Task: estimate the PET-OMat-S (machine-learned potential) result for Hg2SSe (I-42d) (remark: without LO-TO splitting).
Answer: highest-frequency Γ mode without LO–TO splitting 237 cm⁻¹

Task: estimate the r2SCAN result for orthorhombic cesium gold sulfide (CsAuS) (Cmcm, #63) (remark: without LO-TO splitting).
Answer: highest-frequency Γ mode without LO–TO splitting 329 cm⁻¹